## ScNbSe$_{4}$ (P2)
r²SCAN+rVV10 results
mass per unit volume: 5.24 g/cm3
E$_{compound}$ − E$_{competing}$ phases: 62 meV per atom
cohesive energy (E$_{coh}$): 4.91 eV atom⁻¹

## YMo$_{4}$Fe$_{8}$ (I4/mmm)
r²SCAN results
ΔH$_{f}$: 0.1 eV atom⁻¹

## rock-salt VN (Fm-3m), reaction: release_N2
the RPA on a reaction (on r²SCAN's orbitals, with some energies from r²SCAN) results
remark: from its rivals
reaction energy for N$_{2}$ release in the random phase approximation: 3.17 eV per molecule

## Ti3B5C (P-62m)
r²SCAN results
mean atomic volume: 8 Å^3/atom

## YVO$_{3}$ (P6$_{3}$mc)
r²SCAN+U results
G: 67 GPa
modulus of elasticity: 178 GPa

## SiAs2Se5 (C2/m)
r²SCAN+rVV10 results
net spin moment: 0.0 Bohr magnetons per atom

## NaCoTaO4 (Pc)
r²SCAN+U results
remark: the magnetic order is undecided
net spin moment: 0.1 Bohr magnetons per atom

## SrTiInSi$_{2}$ (Pmn2$_{1}$)
r²SCAN results
ΔH$_{f}$: -0.3 eV atom⁻¹

## TaWS5 (Pc), no spin
r²SCAN+rVV10 results
mass per unit volume: 6.47 g/cm3
cohesive energy (E$_{coh}$): 5.45 eV atom⁻¹

## WMo6Re2C9 (P321)
r²SCAN results
ΔH$_{f}$: -0.1 eV atom⁻¹

## Ba$_{2}$TiSiP$_{4}$ (C2)
r²SCAN results
mean atomic volume: 27 Å^3/atom

## CrSiTeO$_{7}$ (P-1)
r²SCAN+rVV10 results
remark: the magnetic order is undecided
net spin moment: 0.2 Bohr magnetons per atom

## Na$_{2}$Cd$_{3}$S$_{6}$ (P-4m2), (001) surface
r²SCAN+rVV10 results
IP: 4.1 eV

## Sc$_{3}$Si (Pnma)
r²SCAN results
mean atomic volume: 22 Å^3/atom

## Cr2VTe3 (P63/mcm), (11-20) surface
r²SCAN+rVV10 results
E$_{surf}$: 0.8 J/m2

## YCF$_{7}$ (P2$_{1}$)
r²SCAN+rVV10 results
mean atomic volume: 13 Å^3/atom

## In$_{3}$As$_{5}$F$_{12}$ (Cc)
r²SCAN+rVV10 results
net spin moment: 0.0 Bohr magnetons per atom

## AuYF₆ (P4/ncc, #130)
r²SCAN results
ΔH$_{f}$: -2.8 eV atom⁻¹

## CuZrSbO$_{5}$ (P2$_{1}$/c)
r²SCAN+rVV10 results
ΔH$_{f}$: -2.1 eV atom⁻¹

## BeB$_{2}$O$_{4}$ (R-3)
r²SCAN results
mean atomic volume: 7 Å^3/atom

## VSnAs$_{2}$ (P2$_{1}$/m)
r²SCAN+rVV10 results
net spin moment: 0.0 Bohr magnetons per atom

## Ti3Nb2Fe3Ru2Sb5 (Imm2), (101) surface
GGA-PBEsol results
E$_{surf}$: 1.8 J/m2

## RuIrSe$_{4}$ (P-3m1)
r²SCAN+rVV10 results
ΔH$_{f}$: -0.2 eV atom⁻¹

## Sr$_{2}$SnWO$_{6}$ (P-3)
r²SCAN results
net spin moment: 0.0 Bohr magnetons per atom